DFT results

1. Hf2NbS5Te in P3m1: HSE (remark: doubtful: it includes the strain energy of another functional's geometry) formation energy -1.34 eV/atom